Computed values

At the HSE06 level, the (101) surface of La4YSn3 (space group I4/mcm) (8.3 Å film) shows an electron work function of 3.13 eV.
According to PBEsol, the neutral Y_{Pt} defect in CaYPt₂ (space group P4/mmm) (32-atom supercell, elemental reference states) (remark: doubtful) has an E_f of 2.77 eV.
At the vdW-DF-cx level, RuCl₂Br (space group Cc) shows a density of states within about 0.4 eV of the Fermi energy of 0.684 states/eV per atom.
According to r²SCAN50, the Te_{Se} defect (site 5 of 8) in ZrSn₄S₂Se₈ (space group P3m1) (1 of 24 replaced) has a calculated largest E_g near the Fermi energy of 2.955 eV and a calculated HOMO-LUMO energy gap ΔE_HL of 2.955 eV.
According to HSE06, CaAuIn2 (space group Cmcm) (remark: doubtful: it includes the strain energy of another functional's geometry) has a ΔE_f of -0.58 eV per atom.
At the PET-OMat-S (machine-learned potential) level, Tl₂Se₅ (space group C2/m) (remark: without LO-TO splitting) shows an ω_max(Γ) of 242 cm^-1.
According to r2SCAN, Cr₃Rh₄ (space group C2/m) has a minimum interatomic distance of 2.496 Å.
At the HSE06 level, ScAuIn (112̄0) (space group P6̄m2) (4.7 Å thick layer) (remark: doubtful) shows a density of states within about 0.2 eV of the Fermi energy of 0.965 states/eV per atom.
At the r2SCAN level, the neutral Vac_{V} defect in MgVGe (space group P4/nmm) (24-atom supercell, elemental reference states) shows an E_f of 2.10 eV.
At the MGGAC level, the Bi_{Ti} defect in L12 TiAl₃ (space group Pm3̄m) (1 of 8 replaced) shows a density of states within about 0.4 eV of the Fermi energy of 0.497 states/eV per atom.
According to PBEsol+DMFT, Cs₂VF₄ (space group I4/mmm) (remark: not the ground state) has a largest screened d-shell local moment in the paramagnetic phase of 2.971 μB and a max. instantaneous d moment of 3.005 μB.
According to PET-OMat-S (machine-learned potential), TaAlCu₄ (space group F4̄3m) has a ΔE_f of 0.05 eV per atom.
According to r2SCAN, V₂WB₆ (space group P6/mmm) has an a of 5.228 Å, a length of lattice vector c of 3.091 Å, a crystallographic density D_x of 7.955 g cm⁻³, an average nearest-neighbor distance of 1.913 Å and a minimum interatomic distance of 1.705 Å.
At the HSE06 level, TiPt₇ (space group I4/mmm) shows a calculated energy band gap of 0.00 eV.
At the vdW-DF3-opt1 level, TaZn₃ (0001) (space group P6₃/mmc) (15.5 Å thick layer) shows a density of states within about 0.2 eV of the Fermi energy of 0.583 states/eV per atom.
According to HISS, the Mo_{Nb} defect in NbVO₅ (space group Pmn2₁) (Mo doping level: 25%) (remark: doubtful: differences from other cells or methods may come from unequal k-meshes, smearings or other settings) has a maximum local spin moment of 0.757 μB.
According to r²SCAN+D4, CaMg₃ (0001) (space group P6₃/mmc) (10.6 Å thick layer) (remark: doubtful: it includes the strain energy of another functional's geometry) has a specific surface energy of 0.66 J/m^2.
According to PBEsol, MgAuBiTe3 (space group P21/m) has a bulk modulus of 33 GPa.
At the EAM (force field) level, Fe₇Co₂Al₃ (space group Immm) shows a shear modulus (VRH average) of 70.27 GPa, a polycrystalline Young's modulus (Hill) of 180.5 GPa, a highest Γ-point phonon frequency of the simulation cell of 345.6 cm^-1, a formation energy referenced to the Fm3̄m phases of Fe₃Al and Co₃Al of 12.28 meV atom⁻¹, a Poisson's ratio (Voigt–Reuss–Hill average) of 0.284 and a longitudinal sound velocity v_l (polycrystalline) of 5.950 km/s.
At the r²SCAN+D3(BJ) level, a freestanding sheet of Hf₂TaS₄Se₂ (space group C2/m) (4L) shows a density of states within about 0.2 eV of the Fermi energy of 0.331 states/eV per atom.
At the PBEsol level, WCo₈ (space group I4/mmm) shows an average volume per atom of 10.8 Å³/atom.
At the r2SCAN level, cubic Zr₂C (001) (4.7 Å thick layer) shows a specific surface energy of 1.77 J/m^2.
According to PET-OMat-S (machine-learned potential), YInS₂ (space group R3m) has a bulk modulus of 39 GPa.
At the r²SCAN+rVV10 level, the N_{O} defect (next to 1 Al and 1 Mo) in Sr₃Al₂MoO₉ (space group P3̄m1) (N doping level: 11.1%) shows a total magnetization of the cell of 0.960 μB and a maximum local spin moment of 0.149 μB.
According to r²SCAN+SOC, TiV₂Mo (110) (space group Fm3̄m) (6.5 Å thick layer) has a density of states within about 0.2 eV of the Fermi energy of 1.490 states/eV per atom.
At the HISS level, the (100) surface of Cu2MnSiS4 (space group I-42m) (5.3 Å film) shows a calculated energy band gap of 3.47 eV.
According to r2SCAN, Sc₃SiSe₂ (space group Immm) has a density of states within about 0.2 eV of the Fermi energy of 0.322 states/eV per atom.
According to PET-OMAD-S (machine-learned potential), Na₃LiH₄Se₄ (space group P2) has an average volume per atom of 22.5 Å³/atom.
According to HLE17, Sr2RuRhSi2 (space group P-4m2) has a density of states within about 0.4 eV of the Fermi energy of 0.525 states/eV per atom.
At the r2SCAN level, the neutral V_{Cl} defect (2-fold site) in PbCdOCl₂ (space group P2₁/c) (40 atoms per supercell) shows a calculated largest E_g near the Fermi energy of 1.929 eV and a calculated HOMO-LUMO energy gap ΔE_HL of 0.780 eV.
At the r2SCAN level, Ni₃Au₂CuSn₆ (101̄0) (space group P3̄m1) (7.0 Å thick layer) shows an electron work function of 4.28 eV.
According to r2SCAN, the neutral Vac_{Mo} defect in VWMoMn (space group F4̄3m) (32 atoms per supercell) (remark: doubtful: the moment doesn't fit the electron count, so bands are partly filled on this k-mesh) has a total magnetization of the cell of 1.057 μB and a maximum local spin moment of 1.935 μB.